DFT results

Experimentally, unstrained SiC (3C, F-43m) has a band gap of 2.2 eV (bulk). According to MS2, beta-SiC (+1.2% [110] uniaxial strain) has a calculated band gap E_g of 1.56 eV.
According to PBEsol, MoHfSi in P3m1 has a frequency of the lowest Γ-point optical mode (negative values denote imaginary frequencies) of 127.7 cm-1, a phonon resistivity ρ_ph perpendicular to c at T = 300 K of 34.99 μΩ-cm, a c-axis electron-phonon resistivity at 300 K of 65.36 μΩ-cm, an electron-phonon coupling strength λ of 0.686 and an electron mean free path (EMFP) at 300 K of 4.048 nm.
At the PET-MAD-S 1.6+D3(BJ) (machine-learned potential) level, ZnNaAs in P4/nmm (-1.5% biaxial strain parallel to (001)) shows a mean atomic volume of 19.0 Å^3/atom.